r²SCAN+rVV10 shifted to the HSE06 gap gives InRhI6 in C2 a refractive index at 589 nm (at 36° from c) of 2.82, a refractive index at 589 nm (at 17° from a) of 2.95 and a refractive index at 589 nm (along b) of 2.95.
r²SCAN shifted to the HSE06 gap predicts that copper(II) hexafluorotitanate in C2/c has a refractive index at 589 nm (perpendicular to the bc plane) of 1.58, a refractive index at 589 nm (along b) of 1.61 and a refractive index at 589 nm (along c) of 1.61.